Task: estimate the rMS-RPBEl result for neutral antisite Al on the Pt sublattice (site 2 of 3) in Y<sub>2</sub>Pt<sub>4</sub>Al<sub>3</sub>Ge [P-4m2, tetragonal] (30-atom cell, μ<sub>i</sub> = μ<sub>i</sub>(pure element)) (remark: doubtful: it includes the strain energy of another functional's geometry).
Answer: formation energy E<sub>f</sub> 1.5 eV

Task: estimate the LDA result for a neutral Se interstitial in MnZnSnSe4 [Imma] (28-atom cell, from the pure elements) (remark: doubtful: it includes the strain energy of another functional's geometry).
Answer: formation energy E<sub>f</sub> 1.2 eV

Task: estimate the PBEsol result for a neutral vacancy on the Se sublattice (site 2 of 2) in Pb<sub>8</sub>SSe<sub>6</sub>Te [Cmmm, orthorhombic] (32-atom cell, μ<sub>i</sub> = μ<sub>i</sub>(pure element)).
Answer: formation energy E<sub>f</sub> 2.2 eV

Task: estimate the PET-MAD-S 1.6 (machine-learned potential) result for a neutral vacancy on the Se sublattice (next to 2 Ga) in In<sub>4</sub>Ga<sub>3</sub>AlSe<sub>8</sub> [P-42m, tetragonal] (32-atom cell, μ<sub>i</sub> = μ<sub>i</sub>(pure element)).
Answer: formation energy E<sub>f</sub> 2.2 eV

Task: estimate the r²SCAN result for a neutral vacancy on the O sublattice (10-fold site) in SrPuO<sub>4</sub> [R-3m, rhombohedral] (24-atom cell, μ<sub>i</sub> = μ<sub>i</sub>(pure element)) (remark: doubtful: it includes the strain energy of another functional's geometry).
Answer: formation energy E<sub>f</sub> -0.9 eV

Task: estimate the HSE06+D3(BJ) result for neutral antisite Bi on the Ti sublattice in ordered Hf<sub>0.75</sub>Ti<sub>0.25</sub>Bi [Pmmn, orthorhombic] (32-atom cell, μ<sub>i</sub> = μ<sub>i</sub>(pure element)) (remark: doubtful: it includes the strain energy of another functional's geometry).
Answer: formation energy E<sub>f</sub> 1.1 eV

Task: estimate the LDA result for a neutral Si vacancy (14-fold site) in HfMoSi4 [P4/mmm] (24-atom cell, from the pure elements) (remark: doubtful: it includes the strain energy of another functional's geometry).
Answer: formation energy E<sub>f</sub> 3.1 eV

Task: estimate the HSE06 result for a neutral As-on-P antisite (site 2 of 7) in In5Al3P7As [R3m] (64-atom cell, from the pure elements) (remark: doubtful: it includes the strain energy of another functional's geometry).
Answer: formation energy E<sub>f</sub> 0.1 eV

Task: estimate the PBEsol result for a neutral vacancy on the Sn sublattice (site 1 of 2) in a sheet of MgSn<sub>3</sub>O<sub>4</sub> (32-atom cell, μ<sub>i</sub> = μ<sub>i</sub>(pure element)).
Answer: formation energy E<sub>f</sub> 2.9 eV

Q: What does r²SCAN give for a neutral vacancy on the Pd sublattice (next to 10 Pd and 2 Pt) in PtPd<sub>8</sub> [I4/mmm, tetragonal] (27-atom cell, Pd-rich growth conditions)?
A: The formation energy E<sub>f</sub> is 1.3 eV.

Q: What does PBEsol give for a neutral Ni vacancy (site 3 of 7) in CoPdNi14 [Amm2] (48-atom cell, from the pure elements)?
A: The formation energy E<sub>f</sub> is 1.7 eV.

Q: What does MACE-MPA-0+D3(BJ) (machine-learned potential) give for a neutral vacancy on the Se sublattice in Zn<sub>4</sub>S<sub>2</sub>SeTe [Pmm2, orthorhombic] (32-atom cell, μ<sub>i</sub> = μ<sub>i</sub>(pure element))?
A: The formation energy E<sub>f</sub> is 3.4 eV.

Q: What does HSE06 give for a neutral O vacancy (site 1 of 3) in Mg5ZnO6 [P-3m1] (48-atom cell, from the pure elements) (remark: doubtful: it includes the strain energy of another functional's geometry)?
A: The formation energy E<sub>f</sub> is 7.0 eV.

Q: What does PBEsol give for a neutral vacancy on the Co sublattice in MgCoF<sub>5</sub> [C2/c, monoclinic] (28-atom cell, μ<sub>i</sub> = μ<sub>i</sub>(pure element)) (remark: not the ground state)?
A: The formation energy E<sub>f</sub> is 7.7 eV.

Q: What does SevenNet-l3i5 (machine-learned potential) give for a neutral Pt-site vacancy in Tl2PtCl5Br [I4mm] (36-atom host supercell, chemical potentials taken from the elemental phases)?
A: The formation energy E<sub>f</sub> is 2.7 eV.

Task: estimate the HSE06 result for neutral antisite Ge on the Fe sublattice in Mn<sub>2</sub>FeGe<sub>3</sub> [Cmmm, orthorhombic] (36-atom cell, μ<sub>i</sub> = μ<sub>i</sub>(pure element)) (remark: doubtful: it includes the strain energy of another functional's geometry).
Answer: formation energy E<sub>f</sub> 2.1 eV

Q: What does MACE-MPA-0 (machine-learned potential) give for a neutral vacancy on the P sublattice in BaThP<sub>2</sub>O<sub>8</sub> [C2/c, monoclinic] (48-atom cell, μ<sub>i</sub> = μ<sub>i</sub>(pure element))?
A: The formation energy E<sub>f</sub> is 11.5 eV.

Task: estimate the PBEsol result for a neutral vacancy on the O sublattice in SrRh<sub>2</sub>O<sub>6</sub> [P-31m, trigonal] (27-atom cell, μ<sub>i</sub> = μ<sub>i</sub>(pure element)) (remark: doubtful).
Answer: formation energy E<sub>f</sub> 1.9 eV

Task: estimate the r²SCAN result for a neutral vacancy on the Si sublattice (site 1 of 2) in W<sub>2</sub>TiSi<sub>2</sub>C<sub>5</sub> [P3m1, trigonal] (40-atom cell, μ<sub>i</sub> = μ<sub>i</sub>(pure element)).
Answer: formation energy E<sub>f</sub> 4.5 eV

Q: What does PBEsol give for a neutral vacancy on the Sb sublattice in Au<sub>4</sub>GaSnSb<sub>2</sub> [I4/mmm, tetragonal] (32-atom cell, μ<sub>i</sub> = μ<sub>i</sub>(pure element)) (remark: doubtful)?
A: The formation energy E<sub>f</sub> is 1.1 eV.

Task: estimate the r2SCAN-L result for neutral antisite Ga on the Al sublattice in CoGa<sub>4</sub>Al [I4/mcm, tetragonal] (24-atom cell, μ<sub>i</sub> = μ<sub>i</sub>(pure element)) (remark: doubtful: it includes the strain energy of another functional's geometry).
Answer: formation energy E<sub>f</sub> 0.2 eV

Q: What does HSE06 give for neutral antisite Si on the Co sublattice (site 2 of 2) in RuCo<sub>3</sub>Si<sub>8</sub> [Fmmm, orthorhombic] (24-atom cell, μ<sub>i</sub> = μ<sub>i</sub>(pure element)) (remark: doubtful: it includes the strain energy of another functional's geometry)?
A: The formation energy E<sub>f</sub> is 1.1 eV.

Task: estimate the PBEsol result for a neutral vacancy on the Ti sublattice in Ta<sub>2</sub>TiO<sub>6</sub> [P4<sub>2</sub>/mnm, tetragonal] (36-atom cell, μ<sub>i</sub> = μ<sub>i</sub>(pure element)) (remark: doubtful).
Answer: formation energy E<sub>f</sub> 2.0 eV

Q: What does SCAN+rVV10 give for a neutral vacancy on the S sublattice (next to 1 Cu, 2 In and 1 Sn) in AgCuIn<sub>2</sub>Sn<sub>2</sub>S<sub>8</sub> [Imm2, orthorhombic] (28-atom cell, μ<sub>i</sub> = μ<sub>i</sub>(pure element)) (remark: doubtful: it includes the strain energy of another functional's geometry)?
A: The formation energy E<sub>f</sub> is 2.4 eV.

Task: estimate the PET-OMat-S (machine-learned potential) result for a neutral Ge-on-Au antisite (next to 10 Au and 2 Ge) in Au8Ge [I4/mmm] (27-atom cell, Ge-rich).
Answer: formation energy E<sub>f</sub> 0.2 eV

Q: What does PET-MAD-S 1.6 (machine-learned potential) give for a neutral Te vacancy in Ti3Te2 [I4/mmm] (45-atom cell, Ti-rich) (remark: doubtful: it includes the strain energy of another functional's geometry)?
A: The formation energy E<sub>f</sub> is 1.0 eV.

Task: estimate the PBEsol result for neutral antisite Co on the Mo sublattice in MoCo<sub>3</sub> [I4/mmm, tetragonal] (32-atom cell, Mo-rich growth conditions).
Answer: formation energy E<sub>f</sub> 0.8 eV

Q: What does WC give for a neutral vacancy on the Ti sublattice (site 2 of 2) in Cu<sub>2</sub>Ti<sub>3</sub>O<sub>8</sub> [C2/m, monoclinic] (26-atom cell, μ<sub>i</sub> = μ<sub>i</sub>(pure element)) (remark: not the ground state; doubtful: it includes the strain energy of another functional's geometry)?
A: The formation energy E<sub>f</sub> is 12.7 eV.

Task: estimate the r²SCAN result for a neutral vacancy on the Ag sublattice in YAgSnTe<sub>3</sub> [P2<sub>1</sub>/m, monoclinic] (24-atom cell, μ<sub>i</sub> = μ<sub>i</sub>(pure element)).
Answer: formation energy E<sub>f</sub> 0.7 eV

Q: What does MACE-MPA-0 (machine-learned potential) give for a neutral Ga-on-Ni antisite (next to 6 Ga, 1 Ge and 6 Ni) in Ni4Ga3Ge [R3] (32-atom cell, from the pure elements)?
A: The formation energy E<sub>f</sub> is 1.6 eV.

Q: What does rMS-RPBEl give for a neutral vacancy on the Ba sublattice in ordered Ba<sub>0.5</sub>Sr<sub>0.5</sub>Mg<sub>2</sub> [F-43m, cubic] (24-atom cell, μ<sub>i</sub> = μ<sub>i</sub>(pure element)) (remark: doubtful: it includes the strain energy of another functional's geometry)?
A: The formation energy E<sub>f</sub> is 1.7 eV.

Task: estimate the HSE06 result for the neutral Ti self-interstitial in ScTi<sub>3</sub> [P6<sub>3</sub>/mmc, hexagonal] (24-atom cell, Ti-rich growth conditions) (remark: doubtful: it includes the strain energy of another functional's geometry).
Answer: formation energy E<sub>f</sub> 2.7 eV